formula; symmetry; system; method; remark; result
ruthenium thermal ALD on the Ru(0001) surface by alternating RuO4 and CH3CH2OH pulses; -; doses: 10 Pa for 2 s then 100 Pa for 10 s, with 5 s purges; a mean-field microkinetic model on rev-vdW-DF2 (worse than guessing on published processes); "this model missed its lab check; no growth of Ru, with solid RuO2 favoured; that may be false, as this functional puts deposition too far uphill"; "net Ru gain per ALD cycle at a substrate temperature of 100 °C 0.00 atoms/nm²; net Ru gain per ALD cycle at a substrate temperature of 200 °C 0.00 atoms/nm²; net Ru gain per ALD cycle at a substrate temperature of 300 °C 0.00 atoms/nm²; net Ru gain per ALD cycle at a substrate temperature of 400 °C 0.00 atoms/nm²"
orthorhombic Ni2Si; Pnma, no. 62; Ni_i, Ni-Ni dumbbell on the Ni site, approximately along ⟨010⟩; RPBE + dilute-defect thermodynamics; not checked against measurements; "Arrhenius formation energy at 300 °C at exact stoichiometry 3.02 eV; apparent activation energy of defect formation at 300 °C for a 0.2 at.% Ni excess 2.75 eV; apparent activation energy of defect formation at 300 °C for a 0.2 at.% Si excess 3.82 eV"
amorphous InGaZnO4 with a low mass density of 4.75 g cm⁻³; -; "Ga atom (neighbours O at 1.82, 1.83 and 1.88 Å; nearest metal In at 3.12 Å; 1.8 Å from the defect) with the most spin in its sphere at an O vacancy holding one H (charge 0; as H on metal; the missing O was bonded to 2 In and 1 Ga; nearest metals Ga at 1.8 Å, In at 2.2 Å, In at 2.4 Å, Ga at 3.3 Å and Zn at 3.3 Å)"; r2SCAN; "not checked against measurements; a learned potential made the glass; it may ionize in a larger cell; this method's Ga and In couplings were 30 to 70% too small in two measured radicals; the isotropic part lacks core polarization; this form is never the stable one in HSE06"; "Ga-69 isotropic HFCC 2199 MHz; principal value of A(⁶⁹Ga) with the smallest magnitude 2147 MHz; principal ⁶⁹Ga hyperfine coupling constant of intermediate magnitude 2149 MHz; largest-magnitude principal value of the ⁶⁹Ga hyperfine tensor 2302 MHz"
the reaction SiHOCH(CH3)2* → CH3CH(CH3)O* + SiH* on Si-terminated C49-TiSi2(021) (axes a < c < b); -; -; RPBE//rev-vdW-DF2; the surface itself rearranges; transition-state energy relative to the adsorbed reactant 0.01 eV
cubic NiAl; Pm-3m, no. 221; vacancy-assisted Rh migration, substituting for Ni, as a complex with a vacant Ni site; optB86b-vdW on r2SCAN geometries; "not checked against measurements; activation energies built on it missed their lab check"; "migration barrier in all three dimensions 2.93 eV; energy of the highest solute–vacancy exchange transition state above the lowest-energy solute–vacancy pair 2.93 eV"
zinc-blende Ge0.5Si0.5; -; Ru_Ge, single-mode relaxation time approximation, ordered lattice, neutral defects, n_def = 1e20 cm⁻³, T = 300 K; HSE06 (partly with r2SCAN force constants) + T-matrix and Boltzmann transport; "the same calculation in r2SCAN missed its lab check; from a small supercell, whose images affect the defect strongly; the real, disordered material conducts heat much less well"; "ν at 50% cumulative κ_L 1.7 THz; Λ_ph at 50% cumulative κ_ph 960 nm"
non-crystalline In2O3; -; "In atom (bonded to 6 O; 2.69 Å from the defect) at interstitial H (charge -1; as a hydroxyl; nearest metals In at 2.6 Å, In at 2.7 Å, In at 2.8 Å, In at 2.9 Å and In at 3.0 Å)"; HSE06 on r2SCAN geometries; "such values missed their lab check, which had only other elements; a learned potential made the glass; metals trap two of the electrons, and in HSE06 such forms are almost never as stable as charge +1; includes a lasting rearrangement of the glass"; ¹¹⁵In NQCC (C_Q) 160 MHz
Si; -; N_i, spin magnetic moments of 0 and 1 μB in charge states +1 and 0, respectively; HISS; "other motions may carry the capture; such barriers missed their lab check, and real ones can be far lower"; "Marcus barrier for electron capture in charge state +1 0.64 eV; hole capture barrier from Marcus theory (initial charge state 0) 0.47 eV"
silylated SiO2 (α-cristobalite, (101) face) with 2.4 –OSi(CH₃)₃ and 2.4 residual OH per nm²; -; "O atom (in O4Ru; bonded to Ru, and to Si of the surface) of reacted RuO4 (turned into CH3O4Ru (with CH3 from the slab, on Si)), adsorbate coverage of 0.61 per nm²"; PBEsol ΔSCF on r2SCAN+rVV10 geometries; "not checked against measurements; one of several forms of this termination; other products may be lower"; O 1s core-level shift (CLS) from the line of O bound to Ru in gas-phase RuO4 -2.90 eV
acid dissociation [MoO2(C3H3O4)(OH)(H2O)] ⇌ [MoO2(C3H2O4)(OH)(H2O)]⁻ + H⁺ in water; -; ligand, in any protonation state: malonate; r2SCAN-D4/SMD//B3LYP-D4 with 12 explicit outer waters; "the same calculation in ωB97M-V/SMD missed its lab check; the method's mean absolute error on like measurements is 2.6 log units"; pKa (25 °C) 0.1
isolated slab with 6 metal-atom layers built from bulk antipolar Pbca ZrO2 in the (001) orientation; -; indexed with a = 10.1 Å, b = 5.3 Å, c = 5.1 Å, coverage of 2 H2O per 53 Å² on each surface; r2SCAN+rVV10; not checked against measurements; "average M–OH bond length for surface OH coordinated to 1 cation 2.03 Å; average Bader charge per surface OH with 1 cation neighbor -0.68 e; mean cation–OH bond distance for 2-fold coordinated OH at the surface 2.21 Å; mean net Bader charge of OH bridging 2 cations at the surface -0.70 e"
gas-phase reaction TiCl3Br → TiCl3 + Br; -; -; PBE0-D3(BJ); -; "bond strength as the dissociation enthalpy at T = 298 K 302.8 kJ/mol; ΔrS(298 K, 1 bar) 136 J/(mol K)"
bare Co(0001); -; etch step HF(g) → F (on 3 Co) + H (on 3 Co) (HF breaking its H-F bond), 0.84 nm² cell; transition-state theory on RPBE//r2SCAN+rVV10; not checked against measurements; "log10 of the rate per vacant site in s⁻¹ for barrier crossing from the gas phase, 1 Torr and 25 °C -6.2; log10 of the rate per vacant site in s⁻¹ for barrier crossing from the gas phase, 1 Torr and 250 °C -2.0; log10 of the rate per vacant site in s⁻¹ for barrier crossing from the gas phase, 1 Torr and 600 °C 0.4"
AlN(10-10) terminated by Al–NH2 and N–H groups (one per surface Al and N, respectively); -; "reaction N-AlMeCl* + H → N-AlCl(CH2)* + H2 (hydrogen abstraction by a radical; following N-H* + AlMe2Cl → N-AlMeCl* + CH4; the grafted Al is bonded to one N and one NH2 of the surface), lateral cell size 0.93 nm²"; r2SCAN+rVV10; not checked against measurements; "E_rxn (non-interacting reactants to non-interacting products) -0.28 eV; reaction energy from isolated reactants to adsorbed products (before desorption) -0.33 eV; desorption energy of the gas-phase product 0.05 eV"
a-GaZnO (Ga:Zn = 1:2); -; "Zn atom (neighbours O at 1.96, 1.98, 1.99 and 2.20 Å; nearest metal Zn at 2.87 Å; 1.9 Å from the defect) at an O vacancy (charge +1; the missing O was bonded to 1 Ga and 2 Zn; nearest metals Ga at 1.7 Å, Zn at 1.9 Å, Zn at 2.3 Å, Ga at 3.0 Å and Ga at 3.5 Å)"; LAK on r2SCAN geometries; "not checked against measurements; a learned potential made the glass; the isotropic part lacks core polarization; this form is never the stable one in HSE06"; "isotropic ⁶⁷Zn hyperfine coupling constant 82.0 MHz; ⁶⁷Zn hyperfine tensor eigenvalue closest to zero 74.0 MHz; intermediate-magnitude principal value of the ⁶⁷Zn hyperfine tensor 78.0 MHz; ⁶⁷Zn hyperfine principal value (largest in magnitude) 95.0 MHz"
dissociative electron capture by gaseous GeOF2 to give GeF2⁻ and atomic oxygen; -; -; PBE0-D3(BJ)//ωB97X-D3(BJ); not checked against measurements; E_th (thermochemical, 0 K) 1.99 eV